DFT results

hydroxylated (001) surface of monoclinic ZrO₂ with 7.5 bridging OH groups per nm², Cl atom (bonded to Zr of the surface; accepting an H bond from O) of reacted SiMe3Cl (split into C3H9Si (on O) and Cl (on Zr)), coverage 0.93 per nm² by r2SCAN ΔSCF on r2SCAN+rVV10 geometries (remark: its lab check passed, but had no case like this; other products may be lower) => Cl 2p3/2 core ionization energy (relative to the vacuum level of the surface with no adsorbate, calibrated using one experimental peak) 202.63 eV
fluorinated ZnO(101̄0) surface of wurtzite, 11.9 F per nm², Cl atom (bonded to Hf; Cl-Hf 2.33 Å) of intact adsorbed HfCl4, coverage 0.75 per nm² by r2SCAN ΔSCF on r2SCAN+rVV10 geometries (remark: its lab check passed, but had no case like this; the surface is metastable, as it has a lower form; at best metastable, as a reacted form is lower; a bond of the surface opens) => Cl 2p3/2 core ionization energy (relative to the vacuum level of the surface with no adsorbate, calibrated using one experimental peak) 204.97 eV
bare Co(0001), Cl atom (bonded to 3 Co of the surface) of adsorbed atomic Cl, coverage 1.19 per nm² by RPBE ΔSCF on r2SCAN+rVV10 geometries => Cl 2p3/2 BE (vs. EF, one-point calibration to experiment) 198.75 eV
clean C54-TiSi₂(001), Cl atom (bonded to Ti of the surface) of reacted SiMeCl3 (split into CH3Cl2Si (on Si and Ti) and Cl (on Ti)), coverage 0.64 per nm² by RPBE ΔSCF on r2SCAN+rVV10 geometries (remark: its lab check passed, but had no case like this; the thin slab distorts; the surface is metastable, as it has a lower form; other products may be lower) => Cl 2p3/2 BE (vs. EF, one-point calibration to experiment) 198.18 eV
Ir(111), with a quarter layer of O in fcc hollows (2×2), Cl atom (bonded to Ir of the surface) of reacted WOCl4 (split into Cl3OW (on Ir and O) and Cl (on Ir)), coverage 0.98 per nm² by PBEsol ΔSCF on r2SCAN+rVV10 geometries (remark: its lab check passed, but had no case like this; other products may be lower) => Cl 2p3/2 BE (vs. EF, one-point calibration to experiment) 197.04 eV
bare NiSi(010), in the setting Pnma, whose b is the shortest axis, Cl atom (bonded to Si of the surface; one of 2 alike) of intact adsorbed InCl3, coverage 0.89 per nm² by r2SCAN ΔSCF on r2SCAN+rVV10 geometries (remark: its lab check passed, but had no case like this; the thin slab distorts; the surface is metastable, as it has a lower form; partly dissociated, with a bond stretched by over 18%; at best metastable, as a reacted form is lower) => Cl 2p3/2 BE (vs. EF, one-point calibration to experiment) 198.92 eV
AlN(0001), with three F for every four top Al atoms, Cl atom (bonded to B) of intact adsorbed BCl3, coverage 1.00 per nm² by PBEsol ΔSCF on r2SCAN+rVV10 geometries (remark: its lab check passed, but had no case like this; the slab has an unscreened polarization field; the slab's own field lowers the top's lines by roughly 0.55 eV against the substrate's; a bond of the surface opens) => Cl 2p3/2 core ionization energy (relative to the vacuum level of the surface with no adsorbate, calibrated using one experimental peak) 205.92 eV
(001) facet of monoclinic-phase HfO₂, fluorinated to 7.6 bridging F per nm², Cl atom (bonded to Zr; one of 2 alike) of intact adsorbed ZrCl4, coverage 0.95 per nm² by r2SCAN ΔSCF on r2SCAN+rVV10 geometries (remark: its lab check passed, but had no case like this; one of several forms of this termination; the surface is metastable, as it has a lower form) => Cl 2p3/2 core ionization energy (relative to the vacuum level of the surface with no adsorbate, calibrated using one experimental peak) 204.24 eV
adsorbate-free Rh (111) facet, Cl atom (bonded to P; one of 2 alike) of intact adsorbed PCl3, coverage 1.01 per nm² by RPBE ΔSCF on r2SCAN+rVV10 geometries (remark: its lab check passed, but had no case like this; at best metastable, as a reacted form is lower) => Cl 2p3/2 BE (vs. EF, one-point calibration to experiment) 199.13 eV
adsorbate-free W (110) facet, Cl atom (bonded to Si, and to W of the surface) of intact adsorbed SiH2Cl2, coverage 0.88 per nm² by PBEsol ΔSCF on r2SCAN+rVV10 geometries (remark: its lab check passed, but had no case like this; at best metastable, as a reacted form is lower) => Cl 2p3/2 BE (vs. EF, one-point calibration to experiment) 198.95 eV
Ru(0001)-(2×2) with 0.25 ML of O in hcp sites, Cl atom (in Cl3Si; bonded to Si; Cl-Si 2.02 Å) of the adsorbed product of the step Si2Cl6 → SiCl3* + SiCl3* (SiCl3 = trichlorosilyl), coverage 0.99 per nm² by RPBE ΔSCF on r2SCAN+rVV10 geometries (remark: its lab check passed, but had no case like this; the product may have lower forms) => Cl 2p3/2 BE (vs. EF, one-point calibration to experiment) 200.15 eV
bare InP(110), Cl atom (in Cl3Ti; bonded to Ti; one of 3 alike) of the adsorbed product of the step TiCl4 → TiCl3* + Cl*, coverage 0.68 per nm² by HSE06 ΔSCF on r2SCAN+rVV10 geometries (remark: its lab check passed, but had no case like this; the product may have lower forms) => Cl 2p3/2 core ionization energy (relative to the vacuum level of the surface with no adsorbate, calibrated using one experimental peak) 204.50 eV
pristine CoSi₂(111) terminated by a complete Si–Co–Si triple layer, Cl atom (bonded to W, and to Si of the surface; one of 2 alike) of intact adsorbed WOCl4, coverage 0.91 per nm² by r2SCAN ΔSCF on r2SCAN+rVV10 geometries (remark: its lab check passed, but had no case like this; partly dissociated, with a bond stretched by over 18%; at best metastable, as a reacted form is lower) => Cl 2p3/2 BE (vs. EF, one-point calibration to experiment) 198.69 eV
adsorbate-free Al (111) facet, Cl atom (bonded to Al of the surface; one of 2 alike) of the adsorbed product of the step SiH2Cl* → SiH2* + Cl* (earlier: SiH2Cl2 dissociates at its bond to Cl), coverage 0.91 per nm² by r2SCAN ΔSCF on r2SCAN+rVV10 geometries (remark: its lab check passed, but had no case like this; the product may have lower forms) => Cl 2p3/2 BE (vs. EF, one-point calibration to experiment) 198.08 eV
adsorbate-free Ta (110) facet, Cl atom (bonded to 3 Ta of the surface; one of 4 alike) of reacted MoCl5 (split into Mo (on Ta) and 5 × Cl (on Ta)), coverage 0.81 per nm² by PBEsol ΔSCF on r2SCAN+rVV10 geometries (remark: its lab check passed, but had no case like this; other products may be lower) => Cl 2p3/2 BE (vs. EF, one-point calibration to experiment) 199.63 eV
bare β-Si3N4(0001), Cl atom (bonded to Si of the surface) of reacted SiHCl3 (split into Cl2HSi (on N and Si) and Cl (on Si)), coverage 0.67 per nm² by PBEsol ΔSCF on r2SCAN+rVV10 geometries (remark: its lab check passed, but had no case like this; the surface is metastable, as it has a lower form; other products may be lower) => Cl 2p3/2 core ionization energy (relative to the vacuum level of the surface with no adsorbate, calibrated using one experimental peak) 205.07 eV
InGaZnO₄ (amorphous, 6.9 surface OH per nm²), Cl atom (in Cl2Zr; bonded to Zr) of the adsorbed product of the step O-H* + O-ZrCl3* → (O)2ZrCl2* + HCl (earlier: ZrCl4 binds at O-H and loses Cl as HCl), coverage 0.86 per nm² by PBEsol ΔSCF on r2SCAN+rVV10 geometries (remark: its lab check passed, but had no case like this; one small patch, and a learned potential made the glass; the surface is metastable, as it has a lower form; the product may have lower forms) => Cl 2p3/2 core ionization energy (relative to the vacuum level of the surface with no adsorbate, calibrated using one experimental peak) 202.69 eV
hydroxylated α-cristobalite SiO₂(101) (single silanols, 4.9 OH/nm²), Cl atom (in Cl3HOV; bonded to V; one of 2 alike) of the adsorbed product of the step O-H* + VOCl3 → O-VCl3(OH)*, coverage 0.61 per nm² by PBEsol ΔSCF on r2SCAN+rVV10 geometries (remark: its lab check passed, but had no case like this; the product may have lower forms) => Cl 2p3/2 core ionization energy (relative to the vacuum level of the surface with no adsorbate, calibrated using one experimental peak) 204.52 eV
adsorbate-free Pd (111) facet, Cl atom (in Cl3Si; bonded to Si, and to Pd of the surface) of reacted SiHCl3 (split into Cl3Si (on Pd) and H (on Pd)), coverage 0.95 per nm² by r2SCAN ΔSCF on r2SCAN+rVV10 geometries (remark: its lab check passed, but had no case like this; other products may be lower) => Cl 2p3/2 BE (vs. EF, one-point calibration to experiment) 198.19 eV
1L MoS₂ covered by amorphous HfO₂, added Cl atom (bonded to 3 Mo at 2.45 to 2.46 Å; 1.5 Å into the monolayer MoS2 from the interface) at Cl on S's site with added H (charge +2; 0.6 Å into the monolayer MoS2 from the interface) in a stack by r2SCAN ΔSCF on HSE06+D3(BJ) geometries (remark: atoms' shifts narrowly missed their lab check; one small model of the interface) => Cl 2p3/2 BE with respect to the VBM of monolayer MoS₂ (calibrated to one measured peak) 199.53 eV
bare Mo(110), Cl atom (bonded to W, and to 3 Mo of the surface; one of 2 alike) of intact adsorbed WCl5, coverage 0.89 per nm² by PBEsol ΔSCF on r2SCAN+rVV10 geometries (remark: its lab check passed, but had no case like this; at best metastable, as a reacted form is lower) => Cl 2p3/2 BE (vs. EF, one-point calibration to experiment) 199.58 eV
OH-terminated bixbyite In₂O₃(111) with a bridging OH density of 3.4 nm⁻², Cl atom (bonded to 2 In of the surface) of reacted SiMe3Cl (split into C3H9Si (on O) and Cl (on In)), coverage 0.56 per nm² by HSE06 ΔSCF on r2SCAN+rVV10 geometries (remark: its lab check passed, but had no case like this; other products may be lower) => Cl 2p3/2 core ionization energy (relative to the vacuum level of the surface with no adsorbate, calibrated using one experimental peak) 202.32 eV
OH–Si(111) with 100% coverage of the atop sites, Cl atom (in Cl2MoO2; bonded to Mo; one of 2 alike) of reacted MoO2Cl2 (split into Cl2MoO (on O) and O (on Si)), coverage 0.87 per nm² by r2SCAN ΔSCF on r2SCAN+rVV10 geometries (remark: its lab check passed, but had no case like this; an idealized termination; other products may be lower) => Cl 2p3/2 core ionization energy (relative to the vacuum level of the surface with no adsorbate, calibrated using one experimental peak) 202.21 eV